Crystal	Symmetry	Case	Functional	Remark	Result
ZrNi2Si2	I4/mmm	-	optB86b-vdW	-	density of states within about 0.4 eV of the Fermi energy 0.602 states/eV per atom
TiRhAs	F-43m	(110) surface, 4.1 Å film	GGA-PBEsol	-	CBM depth below vacuum 3.97 eV
ordered In0.125Ga0.5Al0.375N	Cm	Mg incorporated on the Al sublattice (site 3 of 3), 1-in-9 replacement	r²SCAN	-	a 11.80 Å; b 3.197 Å; unit-cell parameter c 11.12 Å; average distance from the dopant site to its 4 nearest neighbors 2.049 Å; relative change in volume per atom 0.877 %
CrMoCN	P-3m1	(11-20)-oriented surface, 6.9 Å thick	r²SCAN+rVV10	doubtful	theoretical band gap 0.00 eV
TaWS3Se	Cm	Sb substituting for Ta, 25% Sb	HSE06+D3(BJ)	-	density of states within about 0.4 eV of the Fermi energy 0.120 states/eV per atom
NbPt3	I4/mmm	-	GGA-PBEsol	-	C33 400.0 GPa; C44 154.3 GPa; Voigt-Reuss-Hill Poisson ratio ν_VRH 0.311
Pb4SSe2Te	R3m	neutral Se-on-Te antisite, 32-atom cell, from the pure elements	SCAN+rVV10	doubtful: it includes the strain energy of another functional's geometry	E_form -0.34 eV
Ni4ZrTi3	I4/mmm	-	r²SCAN	doubtful: the cell and its end members may not have kept one structure	E_mix (ref. NiTi and NiZr, both I4/mmm) 18.84 meV/atom
SnAs	-	freestanding sheet	mBEEF	-	IP 5.78 eV
Ca2Rh6B	Fm-3m	-	GGA-PBEsol	-	density of states within about 0.4 eV of the Fermi energy 0.812 states/eV per atom
Nb2Mn3Ge	P63/mmc	-	GGA-PBEsol	-	density of states within about 0.4 eV of the Fermi energy 1.070 states/eV per atom; spin polarization ratio near the Fermi energy 46.09 %; maximum spin magnetic moment on a single atom 1.043 μ_B
Ca6PdAu5	Cmmm	-	GGA-PBEsol	-	ΔE_f -0.73 eV atom⁻¹